{"compound": "Ca3 Lu2 O12 Si3", "space_group": "Ia-3d", "method": "HSE06", "theoretical direct gap Eg^dir [eV]": 5.72}
{"compound": "Y2MgAg6", "space_group": "I4/mmm", "system": "(110) surface", "method": "r2SCAN", "E_vac − EF [eV]": 3.70}
{"compound": "calcium peroxide", "space_group": "C2/c", "method": "r2SCAN", "net spin moment [Bohr magnetons per atom]": 0.00}
{"compound": "Ca3 Mg1 Te4", "space_group": "Pm-3m", "method": "r2SCAN+rVV10", "E_form [eV per atom]": -1.66}
{"compound": "Be2 C1 N4 Si3", "space_group": "I-4m2", "method": "HSE06", "atomic volume [Å³/atom]": 8.6}
{"compound": "Ag2CdSnO4", "space_group": "C2/m", "method": "r2SCAN", "net spin moment [Bohr magnetons per atom]": 0.00}
{"compound": "Mg6 N1 Sc2", "space_group": "P-3m1", "method": "r2SCAN", "shear elastic modulus [GPa]": 42, "elastic modulus [GPa]": 100}
{"compound": "Co3 Mn10 N13", "space_group": "C2/m", "method": "r2SCAN", "E_form [eV per atom]": -0.40}
{"compound": "C3 Hf1 Mo1 Ti1", "space_group": "R-3m", "method": "r2SCAN", "shear elastic modulus [GPa]": 178, "elastic modulus [GPa]": 442}
{"compound": "SrThP2", "space_group": "R-3m", "method": "a fit to the RPA's screening (on r2SCAN's bands)", "inverse screening length [Å⁻¹]": 1.25}
{"compound": "ordered Cs0.5K0.5InSb4", "space_group": "C2", "method": "r2SCAN+rVV10", "E_form [eV per atom]": -0.27}
{"compound": "Ir2 Si1", "space_group": "Fm-3m", "method": "LDA", "ρ [g/cm^3]": 15.91, "ΔE vs. competing phases [meV atom⁻¹]": 70, "density of states at the Fermi energy [per eV per atom]": 0.80, "experiment": "Ir2 Si1 (Pnma): density 17.066 g/cm³ (X-ray)"}
{"compound": "Al2 Ru1", "space_group": "I4/mmm", "method": "r2SCAN", "ρ [g/cm^3]": 6.26, "ΔE vs. competing phases [meV atom⁻¹]": 20, "atomization energy per atom [eV per atom]": 5.24, "experiment": "Al2 Ru1 (Fddd): density 6.206 g/cm³ (X-ray)"}
{"compound": "kotulskite (PdTe)", "space_group": "P63/mmc", "system": "(20-21) surface", "method": "r2SCAN", "E_vac − EF [eV]": 4.90}
{"compound": "Rb4SnO4", "space_group": "I41/acd", "method": "r2SCAN", "E_form [eV per atom]": -1.52}
{"compound": "In2Se3", "space_group": "C2", "method": "r2SCAN+rVV10", "E_form [eV per atom]": -0.67, "experiment": "In2Se3 (α): formation enthalpy -344 kJ/mol (298.15 K, combustion calorimetry)"}